Computed values

La3CSb (P63/mmc), (10-10) surface, 18.1 Å film / hybrid DFT (HSE06) / density of states within about 0.2 eV of the Fermi energy 0.841 states/eV per atom
Sc2S (P4/nmm), (101) surface, 10.1 Å film / DFT (r2SCAN) / density of states within about 0.2 eV of the Fermi energy 0.902 states/eV per atom